| compound | method | remark | Ea for hopping on the upper terrace [eV] | diffusion barrier for hopping along the lower step edge [eV] | step-descent barrier by hopping, from the upper step edge [eV] | Ehrlich-Schwoebel (ES) barrier, hopping mechanism, as descent saddle minus terrace saddle [eV] | interlayer diffusion barrier by the exchange (push-out) mechanism, from the upper step edge [eV] | Ehrlich–Schwöbel barrier via atomic exchange (saddle-point energy at the step minus that on the terrace) [eV] |
|---|---|---|---|---|---|---|---|---|
| one adsorbed cobalt atom at a step with a triangular microfacet (B type) on the (111) surface of copper | RPBE | the same calculation in r2SCAN+rVV10 missed its lab check on barriers | 0.044 | 0.310 | 0.506 | 0.438 | 0.116 | 0.048 |
| single Rh adatom at an A-type step on Rh(111) with Ni in every other edge site | RPBE | the same calculation in r2SCAN+rVV10 missed its lab check on barriers; the slab's magnetism may be an artefact; the added element's arrangement is assumed | 0.156 | 0.756 | 0.616 | 0.466 | 0.259 | 0.108 |
| a single Ru adatom at an A step (with a square microfacet), with Cu in every third site of its edge, of Ru(0001) | PBEsol | the same calculation in r2SCAN+rVV10 missed its lab check on barriers; the added element's arrangement is assumed | 0.867 | 1.701 | 1.013 | 0.520 | 0.513 | 0.021 |